[r²SCAN] monoclinic gallium sesquioxide, Oᵢ-Oᵢ: (2+/0) transition level above the valence band = 0.44 eV, (0/2-) transition level above the valence band = 1.93 eV
[r²SCAN] LaYₓIn₁₋ₓO₃ (x = 0.75) (No. 62), random-alloy phase: formation energy from the elements = -3.52 eV/atom
[r²SCAN] double perovskite La₂ZnIrO₆, (113̄)-oriented surface, O-terminated, with 3 O beneath, from the bulk band edges: ionization potential (IP) = 4.75 eV
[r²SCAN] Sc₈C₄N (No. 166), dilute-limit Zn incorporation (remark: it replaces C; with a chemical potential of -1.01 eV for the replaced atom): dissolution energy from the elemental solute = 0.47 eV
[r2SCAN+rVV10] pentahydroborite (CaB₂O(OH)₆·2H₂O), (001)-oriented surface, H-terminated, with OH beneath: change in distance of the outermost H atoms from the slab midplane on relaxation = 0.11 Å
[HSE06] BaCa₂Se₃ (No. 164), (101̄1)-oriented surface, terminated by half a layer of Ba, with Se beneath, from the bulk band edges: ionization potential (IP) = 4.47 eV
[r²SCAN] Gd₂NCl₃ (No. 60), (100)-oriented surface, Cl-terminated, with Gd beneath: local moment on the gadolinium atoms nearest the surface = 6.83 μ_B
[r²SCAN] Ge-fresnoite (barium titanium germanate) (No. 100): shortest Ti–O distance = 1.69 Å, shortest Ge–O distance = 1.71 Å, shortest Ba–O distance = 2.72 Å
[r2SCAN with HSE06 band edges] CdZnS₂ (No. 115), Vac_Cd center, in the growth environment that most promotes this defect (remark: further charges may be stable): formation energy E_f of the defect with charge +4 for a Fermi level at the top of the valence band = 1.79 eV, formation energy E_f of the defect with charge +2 for a Fermi level at the top of the valence band = 1.19 eV, formation energy E_f of the defect with charge 0 for a Fermi level at the top of the valence band = 2.42 eV, formation energy E_f of the defect with charge -1 for a Fermi level at the top of the valence band = 3.16 eV, formation energy E_f of the defect with charge -2 for a Fermi level at the top of the valence band = 4.34 eV
[r2SCAN+rVV10 with HSE06 band edges] Sr3P4 (Fdd2), N on P's site, site 16b at 0.09 0.17 0.99, in the growth that favours it most: formation energy (EF = Eg/2) = 1.73 eV
[r2SCAN+rVV10 with HSE06 band edges] rock-salt calcium monoselenide, Vac_Ca center: N_unpaired (q = -1) = 1, N_unpaired (q = -2) = 0.00
[r²SCAN] γ-Mg₁₇Al₁₂, dilute-limit V incorporation (remark: it replaces Mg; with a chemical potential of -0.03 eV for the replaced atom): dissolution energy from the elemental solute = 0.09 eV
[r2SCAN+rVV10] Hg3CdBr8 (R-3m): calculated lowest direct bandgap = 2.05 eV, calculated band gap including spin-orbit coupling = 1.93 eV
[r2SCAN with HSE06 band edges] CaSi(BO₃)₂ (No. 148), Hᵢ center, in the growth environment that most promotes this defect: formation energy (EF = Eg/2) = 2.06 eV
[r²SCAN] beta-MnNi, dilute-limit Ba incorporation (remark: it replaces Mn): enthalpy of solution at saturation = 4.51 eV, solute relaxation volume = 18.7 Å³ per solute atom
[r2SCAN with HSE06 band edges] ZnP2S6 (C2/c), As on S's site, site 8f at 0.15 0.44 0.58, in the growth that favours it most: formation energy (EF = Eg/2) = 1.84 eV
[HSE06] CdZn₃Se₄ (No. 215), Al_Zn center: (1+/0) donor level above the valence band = 2.08 eV, (1+/0) donor level below the conduction band = 0.02 eV
[HSE06] Sc₂In₄O₉ (No. 165), F_O center, 12g site at (0.04, 0.36, 0.92): (1+/0) donor level above the valence band = 3.99 eV, (1+/0) donor level below the conduction band = 0.02 eV
[HSE06] diamond-cubic germanium (No. 227), Crᵢ migration, 1+ charge state, unpaired electrons: 5: energy barrier for three-dimensional migration = 0.46 eV
[r²SCAN] Eu₂PdH₄ (No. 62), (100)-oriented surface, terminated by half a layer of Eu₂H₂, with Eu, 3 H, Pd, Pd, 3 H, Eu and Eu₂H₂ beneath (remark: The ionisation energy lies outside the usual range, so it may be wrong): local moment on the europium atoms nearest the surface = 6.71 μ_B
[HSE06] Cs₆GaSb₃ (No. 11), (101̄)-oriented surface, Cs-terminated, with Cs and Ga beneath, from the bulk band edges: electron affinity (EA) = 1.27 eV
[r2SCAN+rVV10] AlSb₂Te₂BrCl₄ (No. 15): monolayer thickness t (top to bottom atomic plane) = 13.81 Å, center-to-center distance between adjacent layers in the bulk = 10.47 Å, shortest interlayer contact = 3.51 Å
[HSE06] Be₂TeSe (No. 122), Ni_Be center: (0/1-) acceptor level above the valence band = 1.57 eV, (0/1-) acceptor level below the conduction band = 1.38 eV
[r²SCAN] Al₂Ge₂O₇ (No. 14), (100)-oriented surface, O-terminated, with Al beneath: change in distance of the outermost O atoms from the slab midplane on relaxation = 0.08 Å
[r²SCAN] La₅Tl₃ (No. 140), (100)-oriented surface, La-terminated, with Tl beneath: work function Φ = 3.20 eV
[r²SCAN] Ti₇SiN₈ (No. 225), neutral Vac_N center, 24e site (0.27, 0, 0), under N-rich conditions: ΔEf = 3.05 eV
[r²SCAN] GeAs₂O₄ (No. 14), excess electron self-trapped as a small polaron: energy gain of the trapped state over the delocalized state = 1.01 eV, energy level below the conduction band minimum = 3.00 eV, energy cost of the lattice distortion = 1.99 eV, activation energy for hopping = 0.80 eV
[r²SCAN] BiB3O6 (Pca21), neutral Bi vacancy, Bi-rich: ΔEf = 7.49 eV
[r²SCAN] hexagonal NiSe (P63/mmc), (0001) surface, ending in half a plane of Se over Ni: surface energy per unit area = 0.85 J/m2
[HSE06] columbite-type tin(IV) oxide, Hᵢ center: (1+/0) donor level above the valence band = 3.11 eV, (1+/0) donor level below the conduction band = 0.02 eV
[r2SCAN with HSE06 band edges] BaSiN2 (Cmce), K on Ba's site (remark: further charges may be stable): N_unpaired (q = 0) = 1, N_unpaired (q = -1) = 0.00
[r2SCAN with HSE06 band edges] BaSi₇N₁₀ (No. 7), La_Ba center (remark: further charges may be stable): N_unpaired (q = +1) = 0.00, N_unpaired (q = 0) = 1